Calculated properties

Calculations on tetragonal Rh2SrAs2 (I4/mmm, No. 139) (+3.6% [001] uniaxial strain, lateral dimensions fixed) with OFR2 yield a density of states within about 0.2 eV of the Fermi level of 0.602 states/eV per atom, an energy relative to the unstrained cell of 5.937 meV/atom and a uniaxial stress, positive in tension of 3.118 GPa. With HSE06, we obtain for fcc copper (+2% [001] uniaxial strain) a density of states within about 0.2 eV of the Fermi level of 0.224 states/eV per atom and a mean Fermi velocity of 14.52 10⁵ m/s. Calculations on orthorhombic Ir4CaSrGe4 (Cmmm, No. 65) (+1.5% (001) biaxial strain, out-of-plane dimension fixed) with SCAN yield a density of states within about 0.2 eV of the Fermi level of 0.246 states/eV per atom, an energy relative to the unstrained cell of 6.954 meV/atom and a mean in-plane stress, positive in tension of 4.009 GPa. With r²SCAN, we obtain for orthorhombic Pb3Ge5 (Amm2, No. 38) (+1.5% biaxial strain parallel to (010)) a density of states within about 0.2 eV of the Fermi level of 0.196 states/eV per atom, an energy relative to the unstrained cell of 3.460 meV/atom and a mean in-plane stress, positive in tension of 1.083 GPa. Calculations on orthorhombic Hf4CN3 (Cmmm, No. 65) with PBEsol yield a density of states within about 0.2 eV of the Fermi level of 0.251 states/eV per atom, a shear modulus (Hill average) of 183.8 GPa, a Young's modulus (Hill average) of 452.6 GPa, a Poisson's ratio (Hill average) of 0.231, a longitudinal speed of sound in a polycrystal of 6.184 km/s and a transverse speed of sound in a polycrystal of 3.657 km/s. With vdW-DF-cx, we obtain for orthorhombic MoWVSi6 (Fmm2, No. 42) a density of states within about 0.2 eV of the Fermi level of 0.327 states/eV per atom. Calculations on L12 Pd3Fe (at a pressure of 5 GPa) with WC yield a density of states within about 0.2 eV of the Fermi level of 0.925 states/eV per atom, a mean Fermi velocity of 2.963 10⁵ m/s, a spin polarisation near the Fermi level of -49.16 % and a largest spin moment on one atom of 3.300 μB. Measurements on Pd3Fe (ordered, Pm-3m) at ambient pressure find an ordered moment of 3.1 μB (for Fe). With PBEsol, we obtain for orthorhombic GaPd3Ba2 (Pmm2, No. 25) a density of states within about 0.2 eV of the Fermi level of 0.467 states/eV per atom, a shear modulus (Hill average) of 18.84 GPa, a Young's modulus (Hill average) of 50.95 GPa, a Poisson's ratio (Hill average) of 0.352, a longitudinal speed of sound in a polycrystal of 3.372 km/s and a transverse speed of sound in a polycrystal of 1.612 km/s.